Computed values

compound  space group  system  theory  remark  result  measured
BaRh₃Sn₂  P6/mmm, hexagonal  -  SOGGA  -  formation energy -0.6 eV/atom  -
ZnSnAsSb  R3m, rhombohedral  -  PBEsol+D3(BJ)  -  density of states within about 0.2 eV of the Fermi energy 0.050 states/eV per atom  -
TiWSi2C4  P3m1  -  PBEsol  without LO-TO splitting  highest Γ-point phonon frequency 761 cm-1  -
Rh₂Cu₃  I4/mmm, tetragonal  -  r2SCAN+D3(BJ)-ATM  -  density of states within about 0.2 eV of the Fermi energy 0.856 states/eV per atom; spin polarization near EF -45.81 %; highest spin moment of any atom 0.764 μ_B  -
Mg₂CdZnTe₄  P4̄m2, tetragonal  at 3 GPa  PBEsol  -  softest optical mode frequency at q = 0 (negative if unstable) 21.29 cm-1; one-third of the trace of the high-frequency dielectric tensor 7.097; long-wavelength index of refraction (isotropic average) 2.664  -
AgMg₂GaO₄  I4̄2m, tetragonal  -  r2SCAN  without LO-TO splitting  highest Γ-point phonon frequency 651 cm-1  -
CdZnS₂  Pmn2₁, orthorhombic  -  HSEsol  -  calculated band gap Eg 2.4 eV  -
Y₃AlN  Pm3̄m, cubic  +0.8% biaxial strain in the (111) plane  PET-OMAD-S (machine-learned potential)  -  cell volume per atom 21 Å^3/atom  -
HfTaB4  P6/mmm  -  TM  -  calculated band gap Eg 0.0 eV  -
gamma-MoC  P-6m2  -1% biaxial strain in the (0001) plane  HSE06  -  calculated band gap Eg 0.0 eV  unstrained MoC (phase not stated): band gap 0 eV (a metal, no gap)
Cu₂InAuSn₂  P4̄m2, tetragonal  -  r2SCAN  -  softest optical mode frequency at q = 0 (negative if unstable) 52.18 cm-1  -
Cd₂Si₂PSb₃  C2, monoclinic  -  HSE06  -  crystallographic density Dx 5.074 g/cm³; average nearest-neighbour interatomic distance 2.471 angstrom; lattice parameter a 12.98 angstrom; length of lattice vector b 6.230 angstrom; length of lattice vector c 6.131 angstrom; cell angle beta (conventional cell) 116.6 °  -
Sc4ZrCu  P4/mmm  -  PBEsol  -  cell volume per atom 21 Å^3/atom  -
Sr₂TeI₂  P3̄m1, trigonal  -  vdW-DF2  -  softest optical mode frequency at q = 0 (negative if unstable) 41.32 cm-1  -
Mo3W3Pt2  C2  -  PBEsol  -  cell volume per atom 15 Å^3/atom  -
Ca₂MgPAs  Cmc2₁, orthorhombic  +2.4% biaxial strain in the (010) plane  PBEsol  -  static dielectric constant κ 17  -